First-principles data

Calculations on substitutional Pt (Pt_Pd) in fcc palladium (1 in 27) with DFT-PBE yield a ΔE_sub of -0.09 eV. With DFT-r2SCAN, we obtain for Ge at the Ni position (Ge_Ni) in PtNiCuAl3 in #160 (1 in 4) a ΔE_sub of -0.76 eV. With PET-OMat-S (machine-learned potential), we obtain for As at the S position (As_S) in ordered Mg0.5Cd0.5S0.5Se0.5 in #160 (1 in 7) a ΔE_sub of 2.15 eV. With SevenNet-0 (machine-learned potential), we obtain for Mg at the Al position (Mg_Al) (next to 4 As) in ordered In0.6Al0.4As0.8Sb0.2 in #8 (1 in 6) a ΔE_sub of -0.35 eV.